{"compound": "Li3SrNb4O12", "space_group": "Im-3", "method": "HISS", "DOS within ~0.4 eV of EF [states/eV per atom]": 0.131}